Simulation summary

Q: What does r2SCAN meta-GGA give for an O atom (bonded to 1 In, 1 Ga and 1 Zn; to 2 In, 1 Ga and 1 Zn without the defect; 1.85 Å from the defect) at interstitial H (charge -1; as a hydroxyl; nearest metals Zn at 2.3 Å, In at 2.5 Å, In at 2.6 Å, In at 2.7 Å and In at 2.9 Å) in amorphous InGaZnO4 quenched at 270 K/ps (remark: such values missed their lab check; a learned potential made the glass; metals trap two of the electrons, and in HSE06 such forms are almost never as stable as charge +1)?
A: The quadrupole coupling C_Q of ¹⁷O is 4.38 MHz and the field-gradient asymmetry η is 0.68.